InNiSb (space group #216) | PBEsol+DMFT | largest paramagnetic-state d-shell local moment at long times 0.052 Bohr magnetons | largest instantaneous d-shell magnetic moment 0.953 Bohr magnetons
reidite (zirconium orthosilicate) (space group #88), iron-on-zirconium substitution (Fe_Zr), 1 in 8 | PBEsol+DMFT | largest paramagnetic-state d-shell local moment at long times 4.272 Bohr magnetons | largest instantaneous d-shell magnetic moment 4.361 Bohr magnetons
VPt3 (space group #221), hafnium-on-platinum substitution (Hf_Pt), 1 in 24 | PBEsol+DMFT | largest paramagnetic-state d-shell local moment at long times 1.584 Bohr magnetons | largest instantaneous d-shell magnetic moment 2.328 Bohr magnetons
FePtPdNi5 (space group #123), zinc-on-iron substitution (Zn_Fe), 1 in 4 | PBEsol+DMFT | largest paramagnetic-state d-shell local moment at long times 2.617 Bohr magnetons | largest instantaneous d-shell magnetic moment 2.813 Bohr magnetons